Calculated properties

[PET-OMAD-S (machine-learned potential)] Cd2PbHgSTe3 (Pm) (remark: doubtful: the cell and its end members may not have kept one structure): mixing enthalpy with respect to Pm Cd3HgSTe3 and Pm Pb3HgSTe3 = 12.51 meV/atom